Calculated properties

[r²SCAN] InTiNbO6 [P-31c]: enthalpy of formation = -2.74 eV/atom
[r²SCAN+U] Co5O8 (cobalt oxide) [C2]: b-axis hole mass m_h,b = 4.7 m₀, m_h* (12° from a*) = 7.0 m₀, hole effective mass at 12° from the c axis = 7.5 m₀
[r²SCAN+rVV10] Si3CCl8 [P-1]: energy above the convex hull = 59 meV per atom, cohesive energy = 3.97 eV/atom, calculated density = 2.18 g/cm^3
[r²SCAN] Na4MoO2N2 [P-1]: elastic shear modulus = 27.1 GPa, elastic modulus (E) = 69.6 GPa, ν = 0.28, calculated density = 3.08 g/cm^3, hydrostatic bulk modulus = 53.0 GPa, Ranganathan–Ostoja-Starzewski anisotropy index = 0.68
[r²SCAN+rVV10] La4SnTeSe2 [Imma]: single-crystal elastic constant C11 = 106 GPa, single-crystal elastic constant C12 = 66.2 GPa, single-crystal elastic constant C13 = 15.3 GPa, single-crystal elastic constant C22 = 108 GPa, single-crystal elastic constant C23 = 17.7 GPa, single-crystal elastic constant C33 = 157 GPa
[r²SCAN + spin-orbit coupling] SnWO4 (tin tungsten oxide) [P2_1/c]: r2SCAN+SOC band gap = 2.42 eV; vs observed: SnWO4 (β, P213): band gap = 2.7 eV (approximate)
[r²SCAN] Sc5In2Te2 (scandium indium telluride) [Cmce]: Te 5s orbital occupancy per atom = 1.7, E_F-referenced center of mass of the occupied Te 5s partial DOS = -12.62 eV, Te 5p orbital occupancy per atom = 4.6, E_F-referenced center of mass of the occupied Te 5p partial DOS = -4.32 eV
[r²SCAN] intermetallic Rh2In3 [P-3m1]: single-crystal elastic constant C11 = 193 GPa, single-crystal elastic constant C12 = 97.2 GPa, single-crystal elastic constant C13 = 88.0 GPa, single-crystal elastic constant C33 = 235 GPa, single-crystal elastic constant C44 = 38.6 GPa, single-crystal elastic constant C14 = -4.8 GPa
[HSE06] SiBr3 [C2/m]: computed direct band gap = 5.17 eV, computed band-gap energy (incl. SOC) = 5.09 eV
[r²SCAN] K2BaIrO5 (potassium barium iridium oxide) [Immm]: splitting between the top valence band and the next same-spin band = 0.15 eV
[r²SCAN+rVV10] Ca5SnTe6 [C2/m]: V_zz at the Sn nucleus = -0.085 ×10²¹ V/m², EFG asymmetry (Sn) = 0.83
[r²SCAN] Sr2Ca3Zn2 [C2/m]: magnetization = 0.023 T, spin polarisation P(E_F) = -19 %